With SG4, we obtain for GaIn2Se2Te in Cm a mean electron mass of 0.10 electron masses.
Calculations on the (11-20) surface plane of potassium beryllium phosphide K4BeP2 in R-3m (8.3 Å thick layer) with HSEsol yield a theoretical band gap of 0.8 eV.
With vdW-DF2, we obtain for BrSbSr2 in I4_1/amd an elastic constant C33 of 42.43 GPa, an elastic constant C44 of 12.25 GPa, a Poisson's ratio (Hill average) of 0.254, a longitudinal speed of sound in a polycrystal of 3.526 km/s, a transverse speed of sound in a polycrystal of 2.026 km/s and an elastic Debye temperature of 198.7 K.
With r2SCAN+rVV10, we obtain for Al replacing Ni (AlNi) (site 2 of 3) in yttrium nickel zinc germanide Y2Ni4ZnGe3 in C222 (substituted fraction x = 1/12) (remark: doubtful: it includes the strain energy of another functional's geometry) a substitution energy of 0.0 eV.
With HSE06 hybrid DFT, we obtain for Ce replacing Mo (CeMo) in tetragonal MoO4Sr (substituted fraction x = 1/4) a theoretical widest gap near the Fermi level of 3.111 eV, a theoretical gap between filled and empty levels of 1.095 eV, a net spin moment of the cell of 2 μB and a largest spin moment on one atom of 0.440 μB.
Calculations on the (110) surface plane of Mg-La-Cu-Zn compound MgLaCuZn in F-43m (4.9 Å thick layer) with DFT (PBEsol) yield a work function of 3.0 eV.
Calculations on Zn replacing Au (ZnAu) in Sr-Au compound Sr2Au in I4/mcm (substituted fraction x = 1/8) with DFT (PBEsol) yield a substitution energy of 1.3 eV.
With HSE06 hybrid DFT, we obtain for the aluminum zirconium telluride AlZrTe in P4/nmm a density of states within about 0.4 eV of the Fermi level of 0.527 states/eV per atom.
Calculations on a neutral Ir-on-Rh antisite in Ir3Rh in C2/m (32-atom cell) with r2SCAN meta-GGA yield a mean outward shift of the defect site's first shell of neighbours of -0.002 Å and a largest shift of a host atom of 0.008 Å.
Calculations on Sb substituting for Bi in PtBiSe in P213 (1 in 8) with r2SCAN-L yield a density of states within about 0.4 eV of the Fermi level of 0.425 states/eV per atom.
Calculations on a neutral vacant N site (VN) in CNZr6 in P-31c (32-atom supercell, referenced to the pure elements) with r2SCAN+SOC yield a defect formation energy of 4.2 eV.
With DFT (PBEsol), we obtain for a sheet of InGeS3 an ionization potential of 6.3 eV.
With DFT (PBEsol), we obtain for Mn replacing Nb (MnNb) (5-fold site) in γ-N3Nb4 in I4/mmm (substituted fraction x = 1/20) a density of states within about 0.4 eV of the Fermi level of 0.429 states/eV per atom, a spin polarisation near the Fermi level of 3.32 %, a net spin moment of the cell of 3.068 μB and a largest spin moment on one atom of 3.073 μB.
With DFT (PBEsol), we obtain for the (110) surface plane of Ru-Ir compound RuIr8 in I4/mmm (5.7 Å thick layer) a surface energy of 3.3 J/m².
Calculations on a neutral vacant Mg site (VMg) (site 1 of 2) in magnesium cadmium zinc selenide Mg4CdZnSe6 in P2/m (24-atom supercell, referenced to the pure elements) with DFT (PBEsol) yield a defect formation energy of 3.8 eV.
With HSE06 hybrid DFT, we obtain for Ti substituting for Pt in PtTe2 in P-3m1 (16.7% Ti) a net spin moment of the cell of 0.834 μB and a largest spin moment on one atom of 0.815 μB.
Calculations on the (110) surface of Zr5FeZn4 in P4/mmm (9.2 Å film) with DFT (PBEsol) yield a surface energy of 1.9 J/m².
Calculations on Zr8Ga4B3C in R-3m with PET-OMAD-S (machine-learned potential) yield an energy of formation of -0.6 eV per atom.
With r2SCAN meta-GGA, we obtain for a (100) film of Rb2CdF2Cl2 (about 9 Å thick (on the ordered crystal's own axes)) an electron affinity of 1.9 eV.
Calculations on Al5P2As2Sb in R3m with TASK yield a hole mass (harmonic mean over directions) of 0.305 m_e.
With DD-RSH-CAM, we obtain for BeAg2SiSe4 in I-4 a median energy of the optical transitions of 6.510 eV.
With HSE06 hybrid DFT, we obtain for As5Ga4In3P2 in Cm a shear modulus (Hill average) of 40.50 GPa, a Young's modulus (Hill average) of 101.5 GPa, a Poisson's ratio (Hill average) of 0.253, a Vickers hardness (empirical estimate) of 6.116 GPa, a longitudinal speed of sound in a polycrystal of 4.876 km/s and a transverse speed of sound in a polycrystal of 2.806 km/s.
Calculations on bcc Ta with SOGGA11 yield a density of states within about 0.4 eV of the Fermi level of 1.323 states/eV per atom.
Calculations on a sheet of SbS2 in C2/m (1 layer) with HISS yield an electron affinity of 3.7 eV.
With TM, we obtain for C replacing P (CP) in palladium tungsten phosphide PdWP2 in P6_3/mmc (substituted fraction x = 1/16) (remark: doubtful: it includes the strain energy of another functional's geometry) a substitution energy of 1.9 eV.
With r2SCAN meta-GGA, we obtain for the hafnium nickel silicide HfNi2Si2 in I4/mmm a density of states within about 0.4 eV of the Fermi level of 0.528 states/eV per atom.
With SOGGA, we obtain for the Pr-Sn compound PrSn2 in Cmmm a net moment of 0.7 μB per atom.
Calculations on the tetragonal MoO2(110) surface (13.1 Å thick layer) with r2SCAN meta-GGA yield a density of states within about 0.2 eV of the Fermi level of 0.282 states/eV per atom, a spin polarisation near the Fermi level of 98.83 % and a largest spin moment on one atom of 1.441 μB.
With r2SCAN meta-GGA, we obtain for a neutral Ta-on-Nb antisite (site 1 of 5) in TaNb5V2C4 in Pm (24-atom cell) a mean outward shift of the defect site's first shell of neighbours of -0.007 Å and a largest shift of a host atom of 0.013 Å.
Calculations on P replacing B (PB) (3-fold site) in uranium nickel boride UNiB4 in I4/mmm (substituted fraction x = 1/32) with vdW-DF2 yield a density of states within about 0.4 eV of the Fermi level of 0.905 states/eV per atom, a spin polarisation near the Fermi level of 37.12 %, a net spin moment of the cell of 11.54 μB and a largest spin moment on one atom of 1.432 μB.
With r2SCAN+rVV10, we obtain for SbAs3Se6 in Pmc21 (remark: doubtful: it includes the strain energy of another functional's geometry) an energy of formation of -0.1 eV per atom.
Calculations on Pd6Cu3AgSb2 in Cm with DFT (PBEsol) yield an energy of formation of -0.2 eV per atom.